HSEsol predicts that Ta4ZnC2P [P-6m2] (remark: without LO-TO splitting) has a highest phonon wavenumber at q = 0 (without LO–TO splitting) of 689 cm-1.

PBEsol gives ordered In0.2Sc0.2Ga0.2Al0.4N [Cm] (remark: without LO-TO splitting) a highest phonon wavenumber at q = 0 (without LO–TO splitting) of 727 cm-1.

r2SCAN predicts that Si6CSn2Ge3 [C2] (under biaxial strain of -1.6% in the (001) plane) (remark: without LO-TO splitting) has a highest phonon wavenumber at q = 0 (without LO–TO splitting) of 682 cm-1.

PET-OMAD-S (machine-learned potential) gives InPd2Ca2 [Immm] (remark: without LO-TO splitting) a highest phonon wavenumber at q = 0 (without LO–TO splitting) of 199 cm-1.

r2SCAN gives CuNiRhHf [Pmmm] (under biaxial strain of +1.6% in the (001) plane) (remark: without LO-TO splitting) a highest phonon wavenumber at q = 0 (without LO–TO splitting) of 238 cm-1.

optB88-vdW gives PtSi2 [Pnnm] (remark: without LO-TO splitting) a highest phonon wavenumber at q = 0 (without LO–TO splitting) of 433 cm-1.

PET-MAD-S 1.6+D3(BJ) (machine-learned potential) gives 1T-HfSe2 ([1-100] axis strained uniaxially by +1.6%) (remark: without LO-TO splitting) a highest phonon wavenumber at q = 0 (without LO–TO splitting) of 223 cm-1.

PET-OMat-S (machine-learned potential) predicts that CrYO3 [R-3c] (remark: not the ground state; without LO-TO splitting) has a highest phonon wavenumber at q = 0 (without LO–TO splitting) of 684 cm-1.

r2SCAN gives cubic inverse perovskite Ca3GeO (remark: without LO-TO splitting) a highest phonon wavenumber at q = 0 (without LO–TO splitting) of 347 cm-1.

PET-OMat-S (machine-learned potential) gives LiAu3Y4 [P4/mmm] (under biaxial strain of +2.4% in the (001) plane) (remark: without LO-TO splitting) a highest phonon wavenumber at q = 0 (without LO–TO splitting) of 319 cm-1.

PBEsol predicts that AlCoCuTi [F-43m] (remark: without LO-TO splitting) has a highest phonon wavenumber at q = 0 (without LO–TO splitting) of 322 cm-1.

PET-OMat-S (machine-learned potential) gives Fe2MnTi3 [P4/mmm] (pressure: 2 GPa) (remark: without LO-TO splitting) a highest phonon wavenumber at q = 0 (without LO–TO splitting) of 363 cm-1.